DFT results

| formula | symmetry | system | functional | remark | result |
|---|---|---|---|---|---|
| Ni2Si | Pnma | aluminum-on-silicon substitution (Al_Si) | GGA-PBEsol | not checked against measurements | formation energy relative to that of Al's most stable site (extreme Ni-rich limit, where a native defect costs no energy) 0.00 eV; formation energy relative to that of Al's most stable site (extreme Si-rich limit, where a native defect costs no energy) 0.81 eV; formation energy relative to that of Al's most stable site (chemical potentials midway between their two extremes) 0.00 eV |
| RhSi | Pnma | aluminum-on-silicon substitution (Al_Si) | GGA-PBEsol | not checked against measurements | formation energy relative to that of Al's most stable site (extreme Rh-rich limit, where a native defect costs no energy) 0.00 eV; formation energy relative to that of Al's most stable site (extreme Si-rich limit, where a native defect costs no energy) 1.20 eV; formation energy relative to that of Al's most stable site (chemical potentials midway between their two extremes) 0.00 eV |